Calculated properties

Calculations on Ta3Nb3S4 (tantalum niobium sulfide) (No. 38) with vdW-DF2 yield an enthalpy of mixing ΔH_mix from the I4/mmm end members Nb3S2 and Ta3S2 of 5.070 meV/atom.